Computed values

r²SCAN gives tetragonal Zn5TeSe4 (I-4m2, tetragonal) a band gap pressure coefficient of 62.1 meV/GPa, a calculated slope of E_g versus the natural logarithm of volume of -3.82 eV, a calculated dE_g^dir/d ln V of -3.82 eV and a bulk modulus B of 61.6 GPa.
r²SCAN predicts that monoclinic Sr2BN2I (P2_1/m, monoclinic) has a band gap pressure coefficient of 84.8 meV/GPa, a calculated slope of E_g versus the natural logarithm of volume of -3.04 eV, a calculated dE_g^dir/d ln V of -3.55 eV and a bulk modulus B of 35.8 GPa.
r²SCAN gives CmCl3 (P63/m) a band gap pressure coefficient of 60.9 meV/GPa, a calculated slope of E_g versus the natural logarithm of volume of -2.27 eV, a relative change in magnetic moment per unit volumetric strain, (dM/M)/(dV/V) of 0.01 and a bulk modulus B of 37.3 GPa.
r2SCAN+rVV10 gives BaGdCl5 (C2/c) a band gap pressure coefficient of 39.9 meV/GPa, a calculated slope of E_g versus the natural logarithm of volume of -1.78 eV, a calculated dE_g^dir/d ln V of -1.87 eV, a relative change in magnetic moment per unit volumetric strain, (dM/M)/(dV/V) of 0.01 and a bulk modulus B of 44.6 GPa.
r2SCAN+rVV10 predicts that hexagonal Ba3Fe3Se7 (P6_3mc, hexagonal) has a band gap pressure coefficient of -31.0 meV/GPa, a calculated slope of E_g versus the natural logarithm of volume of 0.92 eV, a calculated dE_g^dir/d ln V of 0.61 eV, a relative change in magnetic moment per unit volumetric strain, (dM/M)/(dV/V) of 0.11 and a bulk modulus B of 29.8 GPa.
r2SCAN+rVV10 predicts that orthorhombic Rb2Mg3SiAs4 (C222, orthorhombic) has a band gap pressure coefficient of 22.9 meV/GPa, a calculated slope of E_g versus the natural logarithm of volume of -0.61 eV, a calculated dE_g^dir/d ln V of -2.12 eV and a bulk modulus B of 26.5 GPa.
r²SCAN gives monoclinic Cu2WO5 (C2/m, monoclinic) a band gap pressure coefficient of 2.5 meV/GPa, a calculated slope of E_g versus the natural logarithm of volume of -0.13 eV, a calculated dE_g^dir/d ln V of 0.21 eV, a relative change in magnetic moment per unit volumetric strain, (dM/M)/(dV/V) of -0.01 and a bulk modulus B of 51.2 GPa.
r²SCAN predicts that orthorhombic In3GaO6 (Cmc2_1, orthorhombic) has a band gap pressure coefficient of 24.8 meV/GPa, a calculated slope of E_g versus the natural logarithm of volume of -3.11 eV, a calculated dE_g^dir/d ln V of -3.11 eV and a bulk modulus B of 126 GPa.